[Pd(C₂H₄NO₂)₂] (solvent: water), square planar, singlet, ligand bound by 2 amine N and 2 carboxyl O; ligand, in any protonation state: glycinate / B3LYP-D4/C-PCM with no outer waters / Pd–O_carboxyl bond distance: 2.019 Å / palladium–amine nitrogen bond length: 2.055 Å